DFT results

tetragonal SnO, substitutional Bi on the Sn site, at the chemical-potential limit giving the lowest formation energy, Δμ(Bi) = 0 eV, Δμ(Sn) = 0 eV (elemental references)
functional: r2SCAN+rVV10 with HSE06 band edges + a hydrogenic model with r2SCAN's band mass
remark: an unsure finite-size correction; not checked against measurements
E_form at the VBM (q = 0): 1.29 eV

In3AlAs4 (space group P-43m), C on As's site, an ordered alloy, in the growth that favours it most, with chemical potentials relative to the elements of 0 eV for C and -0.72 eV for As
functional: r2SCAN+rVV10 with HSE06 band edges + a hydrogenic model with r2SCAN's band mass
remark: not checked against measurements
E_form at the VBM (q = 0): 2.72 eV

B-Ta₂O₅, interstitial Ti, atoms exchanged with reservoirs of the pure elements
functional: HSE
remark: a lower state may be missing; a hybrid suits this metal reservoir poorly; not checked against measurements
E_form at the VBM (q = 0): 0.06 eV

GeAsSe (space group Pnna), substitutional Cl on the Se site, at the chemical-potential limit giving the lowest formation energy, Δμ(Cl) = -1.43 eV, Δμ(Se) = -0.5 eV (elemental references)
functional: r2SCAN+rVV10 with HSE06 band edges
remark: not checked against measurements
E_form at the VBM (q = +1): -0.15 eV
E_form at the VBM (q = 0): 1.29 eV
E_form at the VBM (q = -1): 2.81 eV
formation energy with the Fermi level at midgap: 0.99 eV

wurtzite GaN (space group P63mc), Ag on Ga's site, in the growth that favours it most, with chemical potentials relative to the elements of 0 eV for Ag and -0.27 eV for Ga
functional: r2SCAN with HSE06 band edges
remark: not checked against measurements
E_form at the VBM (q = +1): 5.01 eV
E_form at the VBM (q = 0): 5.86 eV
E_form at the VBM (q = -2): 9.38 eV

HfSiO4 (space group I41/amd), interstitial Mg, in the growth that favours it most, with chemical potentials relative to the elements of -1.48 eV for Mg
functional: r2SCAN with HSE06 band edges
remark: a lower state may be missing; not checked against measurements
E_form at the VBM (q = +2): -5.28 eV
E_form at the VBM (q = +1): 0.67 eV
E_form at the VBM (q = 0): 5.35 eV
formation energy with the Fermi level at midgap: 1.97 eV

diamond-cubic Ge, Y substitutional, atoms exchanged with reservoirs of the pure elements
functional: HSE
remark: an unsure finite-size correction; not converged with the cell's size; a hybrid suits this metal reservoir poorly; not checked against measurements
E_form at the VBM (q = 0): 1.62 eV

cubic BAs, substitutional Cu on the B site, at the chemical-potential limit giving the lowest formation energy, Δμ(Cu) = -0.09 eV, Δμ(B) = -0.24 eV (elemental references)
functional: r2SCAN with HSE06 band edges
remark: not checked against measurements
E_form at the VBM (q = 0): 2.25 eV
E_form at the VBM (q = -2): 4.30 eV

bixbyite In2O3 (space group Ia-3), Se on O's site, in the growth that favours it most, with chemical potentials relative to the elements of 0 eV for Se and -1.94 eV for O
functional: r2SCAN with HSE06 band edges
remark: an unsure finite-size correction; not checked against measurements
E_form at the VBM (q = +6): -3.92 eV
E_form at the VBM (q = +5): -3.25 eV
E_form at the VBM (q = +4): -3.03 eV

monoclinic ZrO2 (space group P21/c), Ru on Zr's site, in the growth that favours it most, with chemical potentials relative to the elements of 0 eV for Ru and -7.65 eV for Zr
functional: r2SCAN with HSE06 band edges
remark: not checked against measurements
E_form at the VBM (q = -3): 13.03 eV
formation energy with the Fermi level at midgap: 1.45 eV

ferroelectric LiTaO3 (space group R3c), H on O's site, in the growth that favours it most, with chemical potentials relative to the elements of -0.71 eV for H and -4.41 eV for O
functional: r2SCAN with HSE06 band edges
remark: not checked against measurements
E_form at the VBM (q = +1): -2.91 eV
formation energy with the Fermi level at midgap: -0.19 eV

Al7BN8 (space group Cm), In on B's site, an ordered alloy, in the growth that favours it most, with chemical potentials relative to the elements of 0 eV for In and -1.72 eV for B
functional: r2SCAN with HSE06 band edges
remark: the host itself is unstable; the chemical potentials are unsure; not converged with the cell's size; not checked against measurements
E_form at the VBM (q = 0): -1.26 eV
E_form at the VBM (q = -1): 3.99 eV
E_form at the VBM (q = -2): 8.41 eV
E_form at the VBM (q = -3): 14.25 eV
E_form at the VBM (q = -4): 19.56 eV
formation energy with the Fermi level at midgap: -1.26 eV

Al₃YN₄ (space group Cm), substitutional Si on the Al site, chemically ordered alloy, host site 2a with 4-fold N coordination, d_avg = 1.96 Å, in the growth limit that most favors the defect, μ_Si = -0.15 eV and μ_Al = -1.02 eV vs. the elements
functional: r2SCAN with HSE06 band edges
remark: the host itself is unstable; the chemical potentials are unsure; not checked against measurements
E_form at the VBM (q = +1): -2.40 eV
E_form at the VBM (q = -1): 4.85 eV
formation energy with the Fermi level at midgap: -0.54 eV

4H-SiC (space group P6₃mc), substitutional Cd on the Si site, at the 2b Wyckoff position, CN = 4 (C), d_avg = 1.89 Å, growth conditions most favourable for incorporation, Δμ(Cd) = 0 eV, Δμ(Si) = -0.59 eV, zero = pure element
functional: r2SCAN with HSE06 band edges
remark: not converged with the cell's size; not checked against measurements
E_form at the VBM (q = 0): 5.61 eV
E_form at the VBM (q = -1): 6.79 eV
E_form at the VBM (q = -2): 8.42 eV
formation energy with the Fermi level at midgap: 5.22 eV

zincblende GaSb, interstitial P, under the most favourable growth conditions for the dopant, Δμ_P = -0.61 eV relative to the elemental phase
functional: r2SCAN+rVV10 with HSE06 band edges
remark: an unsure finite-size correction; a lower state may be missing; not checked against measurements
E_form at the VBM (q = +1): 2.81 eV
E_form at the VBM (q = -1): 3.71 eV
E_form at the VBM (q = -2): 4.93 eV
E_form at the VBM (q = -3): 5.77 eV

cassiterite (SnO₂), interstitial Ni, under the most favourable growth conditions for the dopant, Δμ_Ni = 0 eV relative to the elemental phase
functional: r2SCAN with HSE06 band edges
remark: a lower state may be missing; an unsure finite-size correction; not checked against measurements
E_form at the VBM (q = +3): -4.25 eV

low quartz (SiO₂), substitutional Ba on the Si site, at the chemical-potential limit giving the lowest formation energy, Δμ(Ba) = -6.16 eV, Δμ(Si) = -6.86 eV (elemental references)
functional: r2SCAN with HSE06 band edges
remark: not converged with the cell's size; not checked against measurements
E_form at the VBM (q = +1): 4.76 eV
E_form at the VBM (q = 0): 7.34 eV

Al₂MgO₄ spinel (space group Fd3̄m), interstitial Na, under the most favourable growth conditions for the dopant, Δμ_Na = -0.04 eV relative to the elemental phase
functional: r2SCAN with HSE06 band edges
remark: a lower state may be missing; not checked against measurements
E_form at the VBM (q = +1): -1.35 eV
formation energy with the Fermi level at midgap: 2.24 eV

rhombohedral YOF (space group R-3m), interstitial Cu, in the growth that favours it most, with chemical potentials relative to the elements of 0 eV for Cu
functional: r2SCAN with HSE06 band edges
remark: a lower state may be missing; not checked against measurements
E_form at the VBM (q = +2): -1.83 eV
E_form at the VBM (q = +1): -0.21 eV
E_form at the VBM (q = 0): 5.40 eV
E_form at the VBM (q = -1): 10.47 eV
formation energy with the Fermi level at midgap: 3.11 eV

α-Ga2O3 (space group R-3c), Sb on Ga's site, in the growth that favours it most, with chemical potentials relative to the elements of 0 eV for Sb and -1.56 eV for Ga
functional: r2SCAN with HSE06 band edges
remark: not checked against measurements
E_form at the VBM (q = +2): -5.00 eV
E_form at the VBM (q = 0): 2.77 eV
formation energy with the Fermi level at midgap: -0.37 eV

Al₇InN₈ (space group Cm), interstitial W, chemically ordered alloy, elemental reservoirs (Δμi = 0 for all species)
functional: HSE
remark: a lower state may be missing; a hybrid suits this metal reservoir poorly; not checked against measurements
E_form at the VBM (q = +1): 6.56 eV
E_form at the VBM (q = 0): 10.75 eV

cubic TiSrO₃, interstitial Cl, under the most favourable growth conditions for the dopant, Δμ_Cl = -1.2 eV relative to the elemental phase
functional: r2SCAN with HSE06 band edges
remark: a lower state may be missing; the guest may have taken a host atom's site; not checked against measurements
E_form at the VBM (q = +1): 3.38 eV
E_form at the VBM (q = -1): 7.21 eV
formation energy with the Fermi level at midgap: 5.04 eV

Si₂ON₂ (space group Cmc2₁), interstitial Au, under the most favourable growth conditions for the dopant, Δμ_Au = 0 eV relative to the elemental phase
functional: r2SCAN with HSE06 band edges
remark: a lower state may be missing; not checked against measurements
E_form at the VBM (q = +1): 0.81 eV
E_form at the VBM (q = 0): 4.41 eV
E_form at the VBM (q = -1): 8.40 eV
formation energy with the Fermi level at midgap: 4.12 eV

rhombohedral InSe, substitutional Si on the Se site, substitutional 3a site bonded to 3 In, mean bond length at the site 2.65 Å, chemical-potential limit that minimises the formation energy, μ_Si − μ_Si(elemental) = 0 eV, μ_Se − μ_Se(elemental) = -1.31 eV
functional: r2SCAN+rVV10 with HSE06 band edges
remark: not checked against measurements
E_form at the VBM (q = -1): 2.64 eV
E_form at the VBM (q = -2): 3.83 eV
formation energy with the Fermi level at midgap: 2.06 eV

CuAu-I AlGaAs₂, substitutional Ta on the Ga site, atomically ordered alloy, growth limit most favourable to defect formation, tantalum and gallium chemical potentials of -0.93 and -0.57 eV, respectively, measured from the elements
functional: r2SCAN with HSE06 band edges
remark: not checked against measurements
E_form at the VBM (q = +2): 1.53 eV
E_form at the VBM (q = +1): 1.87 eV
E_form at the VBM (q = 0): 2.72 eV
formation energy with the Fermi level at midgap: 2.72 eV

ZrHfO₄ (space group P1̄), substitutional P on the O site, ordered alloy, Wyckoff position 2i with 1 Hf, 2 Zr and 1 O neighbors at an average distance of 2.20 Å, chemical potentials of the pure elements
functional: HSE
remark: an unsure finite-size correction; not checked against measurements
E_form at the VBM (q = +5): -6.64 eV

luzonite AlGa₃As₄, substitutional Zn on the Al site, atomically ordered alloy, growth limit most favourable to defect formation, zinc and aluminum chemical potentials of -0.22 and -1.03 eV, respectively, measured from the elements
functional: r2SCAN with HSE06 band edges + a hydrogenic model with r2SCAN's band mass
remark: not checked against measurements
E_form at the VBM (q = 0): 0.63 eV

Al₇GaN₈ (space group Cm), interstitial C, atomically ordered alloy, growth limit most favourable to defect formation, carbon chemical potential of 0 eV measured from the element
functional: r2SCAN with HSE06 band edges
remark: a lower state may be missing; not checked against measurements
E_form at the VBM (q = +2): 1.83 eV
E_form at the VBM (q = +1): 3.72 eV
E_form at the VBM (q = 0): 6.69 eV
E_form at the VBM (q = -1): 10.25 eV
E_form at the VBM (q = -2): 14.79 eV
formation energy with the Fermi level at midgap: 6.34 eV

zincblende ZnSe (space group F4̄3m), substitutional Ge on the Se site, at the chemical-potential limit giving the lowest formation energy, Δμ(Ge) = 0 eV, Δμ(Se) = -1.7 eV (elemental references)
functional: r2SCAN with HSE06 band edges
remark: not checked against measurements
E_form at the VBM (q = +2): 1.30 eV
E_form at the VBM (q = +1): 1.62 eV
E_form at the VBM (q = 0): 2.26 eV
E_form at the VBM (q = -2): 5.62 eV
formation energy with the Fermi level at midgap: 2.26 eV

hexagonal La₂O₃, substitutional Si on the O site, at the 2d position with 4 lanthanum and 3 oxygen neighbors averaging 2.60 Å away, optimal growth conditions for this defect, with silicon and oxygen chemical potentials of -0.56 and -5.42 eV referenced to the pure elements
functional: r2SCAN with HSE06 band edges
remark: an unsure finite-size correction; not checked against measurements
E_form at the VBM (q = +6): -16.45 eV
E_form at the VBM (q = +5): -13.25 eV
formation energy with the Fermi level at midgap: -0.60 eV

B1 MgO, substitutional Er on the Mg site, μ_Er − μ_Er(elemental) = 0 eV, μ_Mg − μ_Mg(elemental) = 0 eV
functional: r2SCAN with HSE06 band edges + a polaron self-interaction correction
remark: the guest's 4f shell is frozen; not checked against measurements
E_form at the VBM (q = 0): 2.58 eV

2H-WS₂ (space group P6₃/mmc), substitutional Bi on the W site, atoms exchanged with reservoirs of the pure elements
functional: HSE
remark: a hybrid suits this metal reservoir poorly; not checked against measurements
E_form at the VBM (q = -2): 8.35 eV